MACE-MPA-0 (machine-learned potential) run on TlRbLi2TeSe (space group P4mm), 1 + 1 superlattice finished: volume per atom = 29.4 Å³/atom